Computed values

GGA-PBEsol gives SrMn$_2$Sb$_2$ (space group P$\bar{3}$m1) (remark: not the ground state) a magnetic moment of 1.33 Bohr magnetons per atom.
r²SCAN predicts that GaPOS$_3$ (space group P1) has a volume per atom of 21.1 Å³ per atom.
TASK predicts that RbGeSbI$_6$ (space group P312) has a harmonic average of the effective mass of holes over crystal directions of 6.443 m0.
GGA-PBEsol gives NbTiZnIn (space group P4mm) (lattice parameters set to HfTiZnIn values) a N(E) within ~0.2 eV of E$_F$ of 0.730 states/eV per atom, a mean Fermi speed of 2.959 10⁵ m/s, a ħω_p (directional average) of 3.666 eV, an in-plane Drude plasma frequency of 4.272 eV, a ρ × λ (directional average) of 15.28 10⁻¹⁶ Ω m² and an in-plane ρλ product of 11.34 10⁻¹⁶ Ω m².